Simulation summary

monoclinic WNbSe₄ (C2/m, No. 12), freestanding sheet, 1-layer by rev-vdW-DF2 → DOS within ~0.2 eV of E_F 0.603 states/eV per atom
C14 MoBe₂, neutral molybdenum on the beryllium site (site 1 of 2), 36-atom supercell by DFT (PBEsol) → largest host-atom relaxation distance 0.126 Å
monoclinic germanium phosphide (GeP) (C2/m, No. 12), freestanding sheet, 2 layers thick by r2SCAN+rVV10 (remark: doubtful: it includes the strain energy of another functional's geometry) → cleavage energy E_cl 0.68 J/m²
alpha-beryllia, neutral oxygen vacancy, 36-atom supercell, Be-rich conditions by DFT-LDA (remark: doubtful: it includes the strain energy of another functional's geometry) → defect formation enthalpy ΔH_f 2.13 eV
orthorhombic ScKBr₄ (Cmmm, No. 65), (010) slab, t_film = 21.2 Å by HSE06 hybrid DFT → ionization potential (IP) 7.59 eV
hexagonal AlNbTiC (P6̄m2, No. 187), substitutional tin on the aluminum site (next to 6 Al and 6 Ti), 12.5% Sn substitution by WC → DOS within ~0.4 eV of E_F 0.352 states/eV per atom
orthorhombic ordered In₀.₅Ga₀.₅Te₀.₂₅Se₀.₇₅ (Fmm2, No. 42) by PET-OMAD-S (machine-learned potential) → heat of formation -0.41 eV per atom
rhombohedral ordered In₀.₄Ga₀.₆P (R3m, No. 160), (112̄0) slab, t_film = 4.0 Å by DFT-LDA (remark: doubtful: it includes the strain energy of another functional's geometry) → surface energy σ 0.71 J/m²
monoclinic ordered Al₀.₅Ga₀.₅P₀.₅As₀.₅ (Pm, No. 6) by DFT (PBEsol) → ρ 3.915 g cm⁻³, mean nearest-neighbor separation 2.383 Å, lattice constant a 5.553 Å, lattice parameter b 3.933 Å, cell parameter along the c axis 7.868 Å, interaxial angle β in the conventional cell 90.00 deg
InAlPSb (P3m1), (11-20) surface, 8.5 Å film by DFT (PBE) → CBM depth below vacuum 3.94 eV
RuNiAl3 (I4mm), neutral Al-on-Ni antisite, 25-atom cell, from the pure elements by DFT (PBEsol) → defect formation enthalpy ΔH_f 1.55 eV
tetragonal ordered HfSn₀.₅Ge₀.₅O₄ (I4̄m2, No. 119) by DFT (PBEsol) (remark: doubtful) → directionally averaged hole effective mass (harmonic mean) 1.597 mₑ
Zn2SnO4 (Pbam), (010) surface, 9.7 Å film by HSE06@PBE → theoretical energy gap 3.27 eV
monoclinic SnCdAsP (Cc, No. 9) by PET-OMat-S (machine-learned potential) → Debye temperature from elastic wave velocities 250.0 K
BaBe3O4 (P-62c), N substituting for O (5-fold site), 1 in 32 by DFT (PBE) → theoretical maximum gap around the Fermi energy 3.319 eV, theoretical highest occupied to lowest unoccupied eigenvalue gap 0.000 eV
monoclinic ordered MoS₀.₂₅Se₁.₇₅ (Pm, No. 6) by GFN1-xTB (tight binding) (remark: doubtful: it relaxed to a cell whose proportions differ from the given one's by over 8%) → theoretical maximum gap around the Fermi energy 0.949 eV, theoretical highest occupied to lowest unoccupied eigenvalue gap 0.949 eV
monoclinic ordered AlSe₀.₈₇₅S₀.₁₂₅ (Cm, No. 8), neutral selenium vacancy (site 3 of 7), 32-atom supercell by PBE+D3(BJ) → mean outward relaxation of the nearest neighbours around the defect -0.265 Å, largest host-atom relaxation distance 0.282 Å
CdZnTe2, (110) film, about 9 Å thick by HSE06@PBE → ionization potential (IP) 5.68 eV
orthorhombic PbBa (Cmcm, No. 63), (100) slab, t_film = 5.3 Å by DFT (PBEsol) → surface energy σ 0.66 J/m²
orthorhombic ordered TaMo₀.₅W₀.₅Se₄ (Imm2, No. 44) by r2SCAN+rVV10 (remark: doubtful: it includes the strain energy of another functional's geometry) → heat of formation -0.78 eV per atom
rhombohedral NiPd (R3̄m, No. 166), (101̄0) slab, t_film = 6.1 Å by DFT-LDA → electron work function 5.14 eV
rucklidgeite (Bi₂PbTe₄) (R3̄m, No. 166) by r2SCAN+rVV10 → mean atomic volume 34.8 Å³ per atom
cubic TaAlPb₂O₆ (Fm3̄m, No. 225) by r2SCAN meta-GGA → theoretical energy gap 3.21 eV
rhombohedral CuAgBr₂ (R3m, No. 160) by DFT (PBE) → bulk modulus B_0 33 GPa